Calculated properties

Task: estimate the B2GP-PLYP-D3(BJ)//ωB97X-D3(BJ) result for the EI fragmentation of gaseous Nb(OH) to Nb⁺ (Nb(OH) + e⁻ → Nb⁺ + OH + 2e⁻) (remark: not checked against measurements; an atom's spin-orbit lowering may be too small).
Answer: thermochemical onset at 0 K 11.44 eV

Q: What does transition-state theory on optB88-vdW//r²SCAN+rVV10 give for MoO2Cl2 adsorbed on a full inhibitor layer of butyl(dimethylamino)dimethylsilane (bound by SiMe2(nBu)(NMe2) → SiC8H20N* + ½ H2; 2.0 per nm²), less one molecule per cell, on clean Mo(110) (1.54 nm² cell, gas at 10 Pa) (remark: not checked against measurements; with estimated vibrations)?
A: The log10 θ$_{mol}$,eq (fractional, non-reactive) at 400 °C is 0.0.

Task: estimate the ωB97X-D3(BJ) result for the product complex of the gas-phase abstraction TiCl4 + H → TiCl3 + HCl (doublet).
Answer: S − ΣS(free reactants) at 298 K, 1 bar -63.7 J/(mol K), Hirshfeld charge of the first reactant fragment -0.16 e and fragment spin population of reactant 1 0.99

Task: estimate the scalar-relativistic Hartree-Fock result for a free pair of neutral chromium and rubidium atoms (lowest electronic state found, relative to the separate atoms) (remark: not checked against measurements).
Answer: pair potential V(r) at r = 2 Å 4.371 eV, pair potential V(r) at r = 2.2 Å 2.635 eV, pair potential V(r) at r = 2.4 Å 1.661 eV, pair potential V(r) at r = 2.6 Å 1.057 eV and pair potential V(r) at r = 2.8 Å 0.657 eV

Task: estimate the r²SCAN-D4//ωB97X-D3(BJ) result for the gas-phase abstraction Ir(acac)(cod) + H → Ir(cyclo[CH2CH2CHCHCH2CHCHCH])(acac) + H2 (acac: acetylacetonate, cod: 1,5-cyclooctadiene) (remark: the same calculation in ωB97M-V missed its lab check on activation energies).
Answer: activation enthalpy at 298 K relative to the separated reactants on the doublet surface -15.1 kJ/mol

Q: What does RPBE//r²SCAN+rVV10 give for the reaction S(g) → S(surface) on S-covered RuAl(110) at a coverage of 16.0 S atoms/nm², starting from the clean surface (1.00 nm² cell) (remark: r2SCAN+rVV10 missed its lab check; a rebuilt layer, which a real surface needn't reach; r2SCAN+rVV10's magnetism here may be an artefact)?
A: The average ΔE of reaction over the coverage range from zero to the present coverage is -3.80 eV.

Task: estimate the PBE0-D3(BJ)//ωB97X-D3(BJ) result for dissociative electron capture by gaseous RuO$_{2}$Br to give RuO$_{2}$ + Br⁻ (remark: not checked against measurements).
Answer: thermochemical onset at 0 K -0.39 eV

Task: estimate the PBE0-D3(BJ)//ωB97X-D3(BJ) result for the gas-phase ion-pair formation e⁻ + PhSH → C6H5S⁺ (SMILES [S]c1ccccc1) + H⁻ + e⁻ (parent molecule: benzenethiol) (remark: not checked against measurements; a ground state's spin is unsure).
Answer: thermochemical onset at 0 K 11.09 eV

Task: estimate the transition-state theory on r²SCAN+rVV10 result for trimethoxy(phenyl)silane adsorbed on methylated a-SiO$_{2}$ (SiOCH model) with 2.8 Si-CH$_{3}$ and 1.4 OH per nm² (1.45 nm² cell, gas at 10 Pa) (remark: not checked against measurements; one patch of a glass that a learned potential made; the slab may have a lower form).
Answer: log10 θ$_{mol}$,eq (fractional, non-reactive) at 250 °C -5.7

Task: estimate the LAK + Landauer transport result for Cu substituting for Si at the (112)[1-10] symmetric tilt grain boundary in C11b MoSi2 (4.89 solute atoms per nm²) (remark: the same calculation in r2SCAN missed its lab check on pure metals' clean boundaries; may not be converged; sensitive to the cell, as the crystal has few channels).
Answer: change in specific resistance relative to the clean grain boundary 6.3 fΩ m², area-specific resistance 22.7 fΩ m², mean electron reflectance 72.5 % and area-normalised Landauer conductance, G/A 0.03195 ×10¹⁵ S/m²

Task: estimate the LC-ωPBE-D3(BJ)/SMD//B3LYP-D4 result for Si-N bond breaking in silicon nitride (modeled by the cluster Si(OH)$_{3}$-NHSiH$_{3}$) by H2O with assistance from F⁻ in aqueous solution (3 further explicit waters, etchant at 1 mol/L, an alternative to the lowest path found, associative path) (remark: this method missed its lab check; ωB97M-V's Si-N barriers are far below those from measured etch rates).
Answer: free energy of activation ΔG$_{act}$ (25 °C, max. rise from reactants or any prior minimum) 90.0 kJ/mol

Task: estimate the LAK on r²SCAN geometries result for an O atom (bonded to 2 In and 2 Zn; 2.81 Å from the defect) at an O vacancy holding two H (charge 0; as two H on metals; the missing O was bonded to 3 In and 1 Zn; nearest metals In at 1.9 Å, In at 2.5 Å, In at 2.5 Å, Zn at 2.6 Å and In at 3.6 Å) in amorphous In-Ga-Zn oxide (In:Ga:Zn = 5:1:3) (remark: such values missed their lab check; a learned potential made the glass).
Answer: oxygen-17 quadrupolar coupling C_Q 1.90 MHz

Task: estimate the rev-vdW-DF2 result for HCl adsorbed on Ir(111) precovered with 5.8 CO per nm² (1.03 nm² cell).
Answer: intramolecular Cl–H bond length of the adsorbed species 1.30 angstrom

Q: What does r²SCAN ΔSCF give for an O atom (neighbours Ga at 1.92 Å (which has 4 O), Ga at 1.99 Å (5 O), Ga at 2.02 Å (5 O); 2.51 Å from the defect) at interstitial H (charge -1; as H on metal; nearest metals Ga at 1.7 Å, Ga at 1.8 Å, Ga at 2.6 Å, Ga at 3.2 Å and Ga at 3.4 Å) in amorphous Ga$_{2}$O$_{3}$ (remark: not checked against measurements; a learned potential made the glass; usually not the lowest form at this charge; without the cell's charged background, about 0.2 eV higher per unit of positive charge)?
A: The O 1s core-level binding energy shift relative to the O average in the defect-free film is -1.41 eV.

Q: What does DFT-HSE06 give for the Si-vacancy pair ($\mathrm{Si_{C}}$–$\mathrm{V_{C}}$) in cubic carbon in Fd$\bar{3}$m, cubic (in its lowest form at each charge)?
A: The Fermi level above E$_{V}$ at which the stable charge state changes between -1 and -2, for a hydrostatic volume change of -1.5% is 2.299 eV, the Fermi level above E$_{V}$ at which the stable charge state changes between -1 and -2, for a hydrostatic volume change of +1.5% is 2.290 eV, the thermodynamic transition level -1/-2 above the valence band edge for -2% biaxial strain on (001), in the most stable defect orientation is 2.269 eV, the thermodynamic transition level -1/-2 above the valence band edge for +2% biaxial strain on (001), in the most stable defect orientation is 2.112 eV, the thermodynamic transition level (-1/-2) relative to the valence band maximum, uniaxial stress along [110] giving -1% strain, energetically preferred orientation is 2.235 eV and the thermodynamic transition level (-1/-2) relative to the valence band maximum, uniaxial stress along [110] giving +1% strain, energetically preferred orientation is 2.247 eV.

Task: estimate the r²SCAN+rVV10 result for NO on the fluorinated (001) surface of monoclinic HfO$_{2}$ carrying 7.6 bridging F atoms per nm² (coverage 0.95 per nm², intact) (remark: not checked against measurements; one of several forms of this termination; the surface is metastable, as it has a lower form).
Answer: E$_{slab}$+ads − E$_{slab}$ − E$_{ads}$,free -0.62 eV